DFT results

- 4H-SiC (P63mc), Be–Ti defect pair (Be_Si–Ti_Si), 4H polytype, charge -1, spin 1/2, on the hexagonal site of Si and the quasi-cubic site of Si, about C1 symmetry, nucleus: C with 4 Si at 1.88 to 1.90 Å, 2.96 Å from the atom with the most spin: r²SCAN on HSE06 geometries integrated spin magnetization in the atom's Voronoi volume 0.043 electrons
- monoclinic HfO2, vanadium-on-Hf substitution, charge -2, spin 3/2, about C1 symmetry, nucleus: V with 6 O at 2.04 to 2.29 Å, part of the defect and with the most spin: PBEsol on HSE06 geometries integrated spin magnetization in the atom's Voronoi volume 2.532 electrons